Calculated properties

r2SCAN+U run on CrO(PO₄) [Cc, monoclinic] finished: Cr 3d electron count per atom (filled states) = 3.9, chromium 3d band centre (filled states only, valence band top at zero) = -4.13 eV, P 3p electron count per atom (filled states) = 1.0, phosphorus 3p band centre (filled states only, valence band top at zero) = -5.57 eV, O 2p electron count per atom (filled states) = 4.8, oxygen 2p band centre (filled states only, valence band top at zero) = -3.38 eV
r2SCAN+rVV10 shifted to the HSE06 gap run on ordered Cs₀.₄Na₀.₆Cl [Immm, orthorhombic] finished: static refractive index n(0) = 1.57, electronic contribution to the dielectric constant = 2.47, refractive index n (λ = 589 nm) = 1.59, zero-frequency electronic birefringence Δn(0) = 0.006, Δn at 589 nm = 0.007, reciprocal dispersive power = 49
r2SCAN meta-GGA run on potassium beryllium sulfide (K₂BeS₂) [Ibam, orthorhombic] finished: E_f = -1.34 eV/atom
r2SCAN shifted to the HSE06 gap run on CaZnSiO₄ [Cmcm, orthorhombic] finished: static refractive index n(0) = 1.73, electronic contribution to the dielectric constant = 2.98, refractive index n (λ = 589 nm) = 1.75, zero-frequency electronic birefringence Δn(0) = 0.041, Δn at 589 nm = 0.043, reciprocal dispersive power = 55
r2SCAN meta-GGA run on strontium scandium plutonium oxide (Sr₂ScPuO₆) [P2₁/c, monoclinic] finished: μ_0M = 0.25 T
r2SCAN+rVV10 run on cesium erbium bromide (Cs₃Er₂Br₉) [R3̄c, rhombohedral] finished: G-modulus = 8.2 GPa, Young modulus = 21.1 GPa, lateral contraction ratio ν = 0.29, crystallographic density D_x = 4.85 g/cc, bulk modulus B = 16.3 GPa, A^U = 0.57
r2SCAN+rVV10 run on C8H14K2O12 [P21/c] finished: K 3p electron count per atom (filled states) = 6.0, potassium 3p band centre (filled states only, valence band top at zero) = -10.58 eV, H 1s electron count per atom (filled states) = 0.5, hydrogen 1s band centre (filled states only, valence band top at zero) = -5.79 eV, C 2p electron count per atom (filled states) = 2.3, carbon 2p band centre (filled states only, valence band top at zero) = -4.72 eV
r2SCAN meta-GGA run on Ta-Ru-Ga compound Ta₅Ru₆Ga [Immm, orthorhombic] finished: E_f = -0.43 eV/atom
r2SCAN + SOC run on cesium hexafluoroarsenate (CsAsF₆) [R3̄, rhombohedral] finished: VB spin splitting = 0.00 meV, VB spin-splitting coefficient α = 0.00 eV Å, magnitude of the conduction-band spin splitting = 0.00 meV, spin-splitting coefficient α_CB = 0.00 eV Å
r2SCAN + SOC run on C₁₇H₁₄ClNO₅ [P1̄, triclinic] finished: VB spin splitting = 0.00 meV, VB spin-splitting coefficient α = 0.00 eV Å, magnitude of the conduction-band spin splitting = 0.00 meV, spin-splitting coefficient α_CB = 0.00 eV Å
r2SCAN meta-GGA run on rhodium platinum germanide (RhPt₂Ge₃) [R3̄c, rhombohedral] finished: stiffness coefficient c11 = 210 GPa, stiffness coefficient c12 = 160 GPa, stiffness coefficient c13 = 110 GPa, stiffness coefficient c33 = 377 GPa, stiffness coefficient c44 = 75.0 GPa, stiffness coefficient c14 = 2.0 GPa
r2SCAN meta-GGA run on Zr11Co4Ga9 [Cmmm] finished: zz component of the Co electric-field-gradient tensor in its principal axis system = 6.11 ×10²¹ V/m², Co quadrupolar asymmetry parameter η_Q = 0.20, magnitude of the Co quadrupole coupling constant = 62.1 MHz, max. NQR freq. (Co) = 13.3 MHz
r2SCAN meta-GGA run on Mg-Ir-Ga compound Mg₃Ir₄Ga₄ [Immm, orthorhombic], 193Ir Mössbauer resonance finished: average isomer shift relative to Ir metal = 0.28 mm/s
r2SCAN meta-GGA run on Y-Cu-In compound Y₃CuIn₅ [P6̄2m, hexagonal] finished: electronic density of states at the Fermi level N(E_F) = 0.40 per eV per atom
r2SCAN meta-GGA run on nickel titanium sulfide (NiTiS₂) [Pnma, orthorhombic] finished: calculated band-gap energy = 0.00 eV
r2SCAN meta-GGA run on potassium silver neptunium sulfide (KAgNpS₃) [Cmcm, orthorhombic] finished: μ_0M = 0.23 T
r2SCAN meta-GGA run on C₆H₇O₃F [P1, triclinic] finished: r2SCAN band gap before spin-orbit correction = 5.46 eV
r2SCAN meta-GGA run on Zr-Co-Ga compound Zr₂Co₂Ga [C2/c, monoclinic] finished: average cobalt spin moment with its induced spin polarisation included = 0.55 μB
r2SCAN meta-GGA run on Ba4CaH10 [R-3m] finished: V/N = 19.5 Å³/atom
r2SCAN meta-GGA run on Ta-Nb-In compound Ta₄Nb₅In [P4/mmm, tetragonal] finished: nearest-neighbour bond length d(Ta–Nb) = 2.82 Å, nearest-neighbour bond length d(Nb–In) = 2.94 Å
r2SCAN+rVV10 run on cesium potassium indium bromide (Cs₂KInBr₆) [P2₁/c, monoclinic] finished: stiffness coefficient c46 = -0.4 GPa
r2SCAN+U run on titanium vanadium oxide (TiVO₄) [P2₁/c, monoclinic] finished: net magnetic moment μ = 0.17 μB per atom
r2SCAN meta-GGA run on Y-In compound YIn₅ [Cmmm, orthorhombic] finished: E_f = -0.28 eV/atom
r2SCAN+rVV10 run on KLa5C2Cl10 [P21/c] finished: electron effective mass along [010] = 12 m0, electron effective mass in a direction tilted 7 degrees from the a axis = 33 m0
r2SCAN meta-GGA run on PrP₃O₉·3H₂O [P6̄, hexagonal] finished: average volume of praseodymium atoms by Bader partitioning = 16.3 Å^3, average volume of hydrogen atoms by Bader partitioning = 2.1 Å^3, average volume of phosphorus atoms by Bader partitioning = 2.9 Å^3, average volume of oxygen atoms by Bader partitioning = 16.1 Å^3
r2SCAN+rVV10 run on Ge₂AsTe₆ [C2/c, monoclinic] (remark: metallic, and in good metals electrons carry most of the heat) finished: B/G = 2.58, longitudinal elastic wave velocity (v_l) = 2.92 km/s, transverse elastic wave velocity v_t = 1.48 km/s, Debye-averaged speed of sound = 1.65 km/s, T_D = 161 K, minimal lattice thermal conductivity (k_min) = 0.35 W m⁻¹ K⁻¹
r2SCAN meta-GGA run on TiNb3 [Fm-3m] finished: unscreened Drude plasma frequency ħω_p = 7.24 eV, lowest volume plasmon energy E_p = 10.33 eV, plasmonic quality factor −ε_1/ε_2 at 633 nm = 0.25, solar absorptance of an opaque sample = 33 %, daylight transmittance of a 10 nm film = 26 %, mean imaginary part of the interband dielectric function from 800 to 2500 nm = 30
r2SCAN+rVV10 run on C₈H₁₁ClCuN₂O₃S [P1̄, triclinic] finished: effective mass of electrons at an angle of 4° to the crystallographic c axis = 13 m0, electron effective mass in a direction tilted 4 degrees from the a axis = 43 m0
r2SCAN meta-GGA run on Rb₂AgCl₂F₂ [I4/mmm, tetragonal] finished: transport spin polarization P_t = -100 %
r2SCAN meta-GGA run on LiLa2US6 [P21/c] finished: electron effective mass for density of states calculations = 6.2 m0, conduction band effective density of states N_c at 300 K = 3.9e+20 cm⁻³, energy separation to the next conduction band of the same spin = 0.00 eV, density of states effective mass of holes = 23 m0, valence-band effective DOS at 300 K = 2.8e+21 cm⁻³, energy offset ΔE to the next same-spin valence band = 0.00 eV
r2SCAN+U shifted to the HSE06 gap run on K3FeAs2O6 [P-3m1] finished: calculated absorption onset relative to the band gap = 0.23 eV, direct absorption edge (α = 10 μm⁻¹) = 3.27 eV, direct optical absorption coefficient α at λ = 589 nm = 0.00 per μm, photovoltaic efficiency limit of a 0.5 μm film from direct optical transitions = 6.7 %
r2SCAN meta-GGA run on Ca₃Pt₉SiB₂ [P3̄m1, trigonal] finished: real part of the dielectric function at 633 nm = 3.9, ε″(633 nm) = 26